With B3LYP-D4/C-PCM with no outer waters, we obtain for Ni(NH<sub>3</sub>)(OH)(H<sub>2</sub>O)<sub>4</sub>⁺ (aq) (octahedral, triplet) a d(Ni–NH3) of 2.086 Å, a bond distance between nickel and the hydroxyl oxygen of 1.985 Å, a shortest bond distance between nickel and an aqua ligand of 2.149 Å and a greatest nickel–oxygen bond length to an aqua ligand of 2.156 Å. With RPBE//rev-vdW-DF2, we obtain for the reaction Rh(cod)(Cp)* → Rh(cyclo[CH2CH2CHCHCH2CHCHCH])(Cp)* + H* on Rh(211) (cod: 1,5-cyclooctadiene) a transition-state energy relative to the gas-phase reactant of 0.71 eV. With r²SCAN ΔSCF, we obtain for a pair made of P substituting for Si and S substituting for O in alpha-quartz SiO<sub>2</sub> (space group P3<sub>2</sub>21) (charge +1, atom: P with 3 O at 1.53 to 1.55 Å and 1 S at 2.00 Å, part of the defect) (remark: such values missed their lab check, which had only other elements) a ΔE<sub>B</sub>(P 2p) relative to P_Si (q = +1) of -0.85 eV, a P 2p BE shift due to initial-state effects, relative to the P-on-Si defect at q = +1 of -0.40 eV and a final-state contribution to the P 2p core-level shift relative to P on the Si site in charge state +1 of -0.45 eV. Calculations on the reactant complex of the gas-phase oxidative addition Rh(acac) + HCl → RhH(acac)Cl (triplet; acac: acetylacetonate) with ωB97X-D3(BJ) (remark: a ground state's spin is unsure) yield an entropy relative to the separated reactants at 298 K and 1 bar of -129.2 J/(mol K). With r²SCAN+rVV10, we obtain for the removal of one surface atom as SiH4(g) on 4H-SiC(0001), with one H on each top Si atom, after adsorbing 12.2 H per nm² (0.98 nm² cell) (remark: not checked against measurements; a rebuilt layer, which a real surface needn't reach; an upper bound; on the hexagonally stacked one of this polytype's two terraces) a lowest removal energy found among the sites, with any ligands supplied by the surface of 2.70 eV. Calculations on P21/m AuAl(010) with one adsorbed O atom per cell (160 Å² surface cell, cell with β = 92°) with r²SCAN (remark: not checked against measurements; includes a change of the whole surface's reconstruction; a wider cell would probably scatter more) yield a share of surface-reflected electrons that conserve k∥ of 0.74 and an electron band-switching probability on reflection of 0.30. Calculations on Al on Cu's site next to a vacancy of Cu in Cu (space group Fm-3m) (in the lowest form on its migration path) with r²SCAN (remark: a rival form or path lies close; the same calculation in PBEsol missed its lab check) yield an algebraically smallest eigenvalue of P<sub>ij</sub>, the elastic dipole tensor (positive if the crystal expands) of -1.9 eV, a P<sub>2</sub>, elastic dipole tensor eigenvalue with P<sub>1</sub> ≤ P<sub>2</sub> ≤ P<sub>3</sub> (positive for expansion) of -1.7 eV and a largest principal value of the elastic dipole tensor (positive for lattice expansion) of -1.1 eV. Calculations on gaseous Si(nBu)Cl2 (name: butyldichlorosilicon) with ωB97M-V without VV10//ωB97X-D3(BJ) (remark: not checked against measurements) yield a mean static electronic polarizability volume α′ of 16.0 Å³. Calculations on the reaction O-H* + MoO2Cl2 → O-MoO2Cl* + HCl at a full inhibitor layer of (dimethylamino)trimethylsilane (bound by SiMe3(NMe2) + H* → SiC3H9* + C2H7N; 2.7 per nm²) on amorphous Al<sub>2</sub>O<sub>3</sub> surface bearing 7.2 OH groups per nm² (1.11 nm² cell, gas at 10 Pa) with transition-state theory on rev-vdW-DF2//r²SCAN+rVV10 (remark: not checked against measurements; one patch of a glass that a learned potential made; the slab has a lower form; with estimated vibrations) yield an Arrhenius activation energy of the reaction from the adsorbed state at 400 °C of 0.73 eV, a log10[k(400 °C)/s⁻¹] for the adsorbed precursor state reacting of 6.3, a log k<sub>b</sub> (base 10, backward reaction, s⁻¹) at 400 °C of 12.3 and a log10 of the fraction of impinging molecules that react at 400 °C of -7.4. Calculations on a H interstitial defect in hcp Co (in the lowest form on its migration path) with GGA-PBEsol (remark: a rival form or path lies close; the same calculation in RPBE missed its lab check) yield a relaxation volume of 1.7 Å³. With RPBE, we obtain for interstitial C at the coincidence interface of tetragonal MoSi2(110) with bcc Ta(110) (one solute atom per 1.06 nm², matched at 3:7 surface cells, rotated by 24.7°, Ta strained by 1.4% and -3.1%) (remark: the same calculation in r2SCAN missed its lab check; an idealized interface, with no sites tried inside the Ta; the conductor would break within itself first) a Δ(2γ_int) per solute atom in the Rice-Wang model, solute on the Ta fracture surface (negative = embrittling) of -0.83 eV. With PBE0-D3(BJ)//ωB97X-D3(BJ), we obtain for the reactant complex of the gas-phase insertion GaF3 + SiCl2 → Ga(SiCl2F)F2 (singlet) (remark: not checked against measurements) a relative enthalpy at 298 K (vs. separated reactants) of -132.7 kJ mol⁻¹.